Calculated properties

* monoclinic lanthanum gallium americium oxide (La₃Ga₄AmO₁₂) [Pm, #6]: r2SCAN shifted to the HSE06 gap onset of direct absorption at 1 per μm 3.59 eV, calculated onset above band gap 0.26 eV, onset of direct absorption at 10 per μm 3.63 eV, direct absorption at 589 nm 0.00 per μm, efficiency of an ideal solar cell 0.5 μm thick by direct absorption 0.7 %
* AgAl(SeO4)2 [P-3]: r2SCAN shifted to the HSE06 gap onset of direct absorption at 1 per μm 5.37 eV, calculated onset above band gap 0.89 eV, onset of direct absorption at 10 per μm 6.27 eV, direct absorption at 589 nm 0.00 per μm, efficiency of an ideal solar cell 0.5 μm thick by direct absorption 0.0 %
* Rb3Mg2PaO6 [C2/m]: r2SCAN shifted to the HSE06 gap onset of direct absorption at 1 per μm 5.42 eV, calculated onset above band gap 0.39 eV, onset of direct absorption at 10 per μm 6.33 eV, direct absorption at 589 nm 0.00 per μm, efficiency of an ideal solar cell 0.5 μm thick by direct absorption 0.0 %
* trigonal Cs₂PtTeO₆ [P3̄m1, #164]: r2SCAN shifted to the HSE06 gap onset of direct absorption at 1 per μm 4.82 eV, calculated onset above band gap 0.24 eV, onset of direct absorption at 10 per μm 4.86 eV, direct absorption at 589 nm 0.00 per μm, efficiency of an ideal solar cell 0.5 μm thick by direct absorption 0.0 %
* triclinic MgCd₃(SeO₃)₄ [P1̄, #2]: r2SCAN shifted to the HSE06 gap onset of direct absorption at 1 per μm 5.42 eV, calculated onset above band gap 0.09 eV, onset of direct absorption at 10 per μm 5.78 eV, direct absorption at 589 nm 0.00 per μm, efficiency of an ideal solar cell 0.5 μm thick by direct absorption 0.0 %
* monoclinic sodium tin fluoride (Na₄Sn₃F₁₀) [C2/c, #15]: r2SCAN shifted to the HSE06 gap onset of direct absorption at 1 per μm 4.65 eV, calculated onset above band gap 0.43 eV, onset of direct absorption at 10 per μm 4.80 eV, direct absorption at 589 nm 0.00 per μm, efficiency of an ideal solar cell 0.5 μm thick by direct absorption 0.0 %
* Cs4In2S5 [P-1]: r2SCAN+rVV10 shifted to the HSE06 gap onset of direct absorption at 1 per μm 3.49 eV, calculated onset above band gap 0.21 eV, onset of direct absorption at 10 per μm 4.12 eV, direct absorption at 589 nm 0.00 per μm, efficiency of an ideal solar cell 0.5 μm thick by direct absorption 1.5 %
* orthorhombic rubidium beryllium telluride (Rb₂BeTe₂) [Ibam, #72]: r2SCAN+rVV10 shifted to the HSE06 gap onset of direct absorption at 1 per μm 3.52 eV, calculated onset above band gap 0.25 eV, onset of direct absorption at 10 per μm 3.85 eV, direct absorption at 589 nm 0.00 per μm, efficiency of an ideal solar cell 0.5 μm thick by direct absorption 1.2 %
* MoF6 [Pnma]: r2SCAN+rVV10 shifted to the HSE06 gap onset of direct absorption at 1 per μm 5.97 eV, calculated onset above band gap 0.12 eV, onset of direct absorption at 10 per μm 6.07 eV, direct absorption at 589 nm 0.00 per μm, efficiency of an ideal solar cell 0.5 μm thick by direct absorption 0.0 %
* C14H9Cl3N2OS [P-1]: r2SCAN+rVV10 shifted to the HSE06 gap onset of direct absorption at 1 per μm 4.11 eV, calculated onset above band gap 0.05 eV, onset of direct absorption at 10 per μm 4.18 eV, direct absorption at 589 nm 0.00 per μm, efficiency of an ideal solar cell 0.5 μm thick by direct absorption 0.0 %
* tetragonal cesium thallium bromide (Cs₄TlBr₅) [I4, #79]: r2SCAN+rVV10 shifted to the HSE06 gap onset of direct absorption at 1 per μm 4.77 eV, calculated onset above band gap 0.02 eV, onset of direct absorption at 10 per μm 4.77 eV, direct absorption at 589 nm 0.00 per μm, efficiency of an ideal solar cell 0.5 μm thick by direct absorption 0.0 %
* orthorhombic cesium thallium tin chloride (CsTl₂Sn₂Cl₇) [Imm2, #44]: r2SCAN+rVV10 shifted to the HSE06 gap onset of direct absorption at 1 per μm 2.79 eV, calculated onset above band gap 0.00 eV, onset of direct absorption at 10 per μm 3.04 eV, direct absorption at 589 nm 0.00 per μm, efficiency of an ideal solar cell 0.5 μm thick by direct absorption 7.1 %
* triclinic C₈H₂₂MnSi₂ [P1̄, #2]: r2SCAN+rVV10 shifted to the HSE06 gap onset of direct absorption at 1 per μm 4.68 eV, calculated onset above band gap 0.02 eV, onset of direct absorption at 10 per μm 4.69 eV, direct absorption at 589 nm 0.00 per μm, efficiency of an ideal solar cell 0.5 μm thick by direct absorption 0.0 %
* trigonal SrMnSeO₆ [P312, #149]: r2SCAN+U shifted to the HSE06 gap onset of direct absorption at 1 per μm 4.20 eV, calculated onset above band gap 0.13 eV, onset of direct absorption at 10 per μm 4.38 eV, direct absorption at 589 nm 0.00 per μm, efficiency of an ideal solar cell 0.5 μm thick by direct absorption 0.0 %
* orthorhombic cesium copper beryllium sulfide (CsCuBeS₂) [Cmme, #67]: r2SCAN shifted to the HSE06 gap onset of direct absorption at 1 per μm 3.08 eV, calculated onset above band gap 0.22 eV, onset of direct absorption at 10 per μm 4.05 eV, direct absorption at 589 nm 0.00 per μm, efficiency of an ideal solar cell 0.5 μm thick by direct absorption 4.1 %
* triclinic C₁₀H₄Br₄N₂ [P1̄, #2]: r2SCAN+rVV10 shifted to the HSE06 gap onset of direct absorption at 1 per μm 4.64 eV, calculated onset above band gap 0.11 eV, onset of direct absorption at 10 per μm 4.67 eV, direct absorption at 589 nm 0.00 per μm, efficiency of an ideal solar cell 0.5 μm thick by direct absorption 0.0 %